First-principles data

[r2SCAN on HSE06 geometries] 3C-SiC, V(C) center, 3C polytype, charge +1, spin 1/2, about Cs symmetry, nucleus: Si with 3 C at 1.86 to 1.90 Å, 3.22 Å from the atom with the most spin, mean of 2 alike: spin-up minus spin-down electron count in the atom's Voronoi cell = 0.155 electrons
[CCSD(T)//PBE0-D3(BJ)] gas-phase reaction In(OH)2 → In(OH) + OH (remark: not checked against measurements): bond dissociation energy at 298 K (as an enthalpy) = 162.0 kJ mol⁻¹
[r2SCAN+rVV10] polar orthorhombic (Pca21) Hf₀.₅Zr₀.₅O₂ with Sc on 12.5% of the cation sites and compensating vacancies on 3.12% of the O sites, (111) thin film under +2% biaxial strain, one quasirandom Hf₁₄Zr₁₄Sc₄O₆₂ supercell (remark: the polar phase is strongly distorted): effective coordination number of oxygen = 3.3, average length of bonds to O = 2.140 angstrom
[HSE06-D3(BJ)//r2SCAN+rVV10] a-Si₃N₄ with 4.3 NH₂/nm² and 4.3 NH/nm², reaction NH2* + ethanedithiol → C2H5S2* + NH3 (ethanedithiol = 1,2-ethanedithiol), slab cell with a surface area of 1.16 nm² (remark: not checked against measurements; its edge-sharing tetrahedra may be unusually reactive; one patch of a glass that a learned potential made; the slab has a lower form): ΔE, separated reactants → separated products = -0.37 eV
[scalar-relativistic Hartree-Fock] isolated neutral O–Os diatomic system, lowest electronic state found, relative to the separated-atom limit (remark: not checked against measurements): pair potential V(r) at r = 0.5 Å = 899.1 eV, pair potential V(r) at r = 0.6 Å = 488.4 eV, pair potential V(r) at r = 0.7 Å = 268.1 eV
[PBE0-D3(BJ)//ωB97X-D3(BJ)] gas-phase dissociative electron attachment e⁻ + Al(NEtMe)2 → Al(NEtMe) + NEtMe⁻ (remark: not checked against measurements): 0 K thermochemical threshold energy = 1.46 eV
[HSE06] InGaZnO₄ (space group #10), Cr(Ga) center, Ga and Zn ordered in rows, charge +2, spin 1/2, about Cs symmetry, nucleus: In with 6 O at 2.13 to 2.27 Å, 3.61 Å from the atom with the most spin, mean of 2 alike (remark: the sign means little, as η is near 1): e²Qq/h of ¹¹⁵In = 159 MHz, asymmetry parameter of the electric-field-gradient (EFG) tensor = 0.96
[HSE06 on r2SCAN+rVV10 geometries] 2H-MoSe2 (P63/mmc) with Ta on 12.5% of the Mo sites (2.0×10²¹ cm⁻³), bulk layered crystal, periodic array of neutral dopants, at the undoped r2SCAN+rVV10 lattice, no spin-orbit coupling (remark: this method missed its lab check; the sampled k-points may miss some valleys): hole optical effective mass = 0.897 m₀, bare plasma frequency ω_p = 1.76 eV